- B11 TiAg (space group P4/nmm): optB88-vdW density of states within about 0.2 eV of the Fermi energy 0.519 states/eV per atom, mean Fermi velocity ⟨vF⟩ 3.735 10⁵ m/s
- tetragonal ordered Ta0.5Nb0.5Mo (space group P4/mmm, No. 123): PBEsol density of states within about 0.2 eV of the Fermi energy 0.620 states/eV per atom, mean Fermi velocity ⟨vF⟩ 6.923 10⁵ m/s, shear modulus (VRH average) 88.67 GPa, E_VRH 236.8 GPa, c11 410.1 GPa, c12 160.1 GPa
- tetragonal tungsten hemiboride (W2B) (space group I4/mcm, No. 140), +3% uniaxial deformation along [100]: SCAN+rVV10 density of states within about 0.2 eV of the Fermi energy 0.532 states/eV per atom, E_strain 13.44 meV per atom, tension-positive uniaxial stress 11.60 GPa
- L12 TaCo3, +2.4% equibiaxial strain in (111), other strain components zero: HSE06 density of states within about 0.2 eV of the Fermi energy 0.360 states/eV per atom, mean Fermi velocity ⟨vF⟩ 4.209 10⁵ m/s, E_strain 26.65 meV per atom, average in-plane normal stress (+ tensile, − compressive) 14.43 GPa
- tetragonal Mg2ZrIn (space group P4/mmm, No. 123): HSE06 density of states within about 0.2 eV of the Fermi energy 0.381 states/eV per atom, mean Fermi velocity ⟨vF⟩ 5.554 10⁵ m/s, shear modulus (VRH average) 48.56 GPa, E_VRH 118.5 GPa, c11 117.1 GPa, c12 65.87 GPa
- cubic Ti6PdIn (space group Pm-3, No. 200): r²SCAN (remark: doubtful: the average over energy may be far from the value at the Fermi level itself, and can even change the other way) density of states within about 0.2 eV of the Fermi energy 1.139 states/eV per atom
- orthorhombic Nb3MoRu2 (space group Cmmm, No. 65), +1.5% equibiaxial strain in (001), other strain components zero: r²SCAN density of states within about 0.2 eV of the Fermi energy 0.708 states/eV per atom, E_strain 12.18 meV per atom, average in-plane normal stress (+ tensile, − compressive) 7.838 GPa
- GaSbNP (space group P3m1): LDA density of states within about 0.2 eV of the Fermi energy 0.350 states/eV per atom, shear modulus (VRH average) 24.82 GPa, E_VRH 66.40 GPa, c11 123.1 GPa, c12 69.57 GPa, c13 30.39 GPa
- CaCd4Zn2 (space group I4/mmm): HISS density of states within about 0.2 eV of the Fermi energy 0.228 states/eV per atom
- tetragonal MgLa3Y2 (space group P4/mmm, No. 123): HSE06 density of states within about 0.2 eV of the Fermi energy 1.022 states/eV per atom
- Zr2SSeTe2 (space group P3m1), +1.6% uniaxial strain along [11-20]: r2SCAN+D3(BJ) density of states within about 0.2 eV of the Fermi energy 0.366 states/eV per atom, E_strain 1.748 meV per atom, tension-positive uniaxial stress 1.284 GPa
- orthorhombic MoPt5 (space group Cmmm, No. 65), at the lattice parameters of FePt5: r2SCAN+rVV10 density of states within about 0.2 eV of the Fermi energy 1.005 states/eV per atom
- tetragonal Ti2MnIr2CuGa2 (space group P-4m2, No. 115): LDA density of states within about 0.2 eV of the Fermi energy 0.324 states/eV per atom
- Hf2TaC3 (space group P-3m1): HSE06 density of states within about 0.2 eV of the Fermi energy 0.181 states/eV per atom, shear modulus (VRH average) 225.4 GPa, E_VRH 533.9 GPa, c11 576.1 GPa, c12 128.8 GPa, c13 140.7 GPa
- Hf2TiSSe5 (space group Cm), at 3 GPa: rVV10 density of states within about 0.2 eV of the Fermi energy 0.164 states/eV per atom
- monoclinic Ca2AuZn3 (space group Cm, No. 8): PBEsol density of states within about 0.2 eV of the Fermi energy 0.579 states/eV per atom, shear modulus (VRH average) 21.80 GPa, E_VRH 58.23 GPa, direction-averaged ωp 4.389 eV, product of resistivity and electron mean free path, averaged over directions 14.00 10⁻¹⁶ Ω m², isotropic Poisson ratio (VRH) 0.335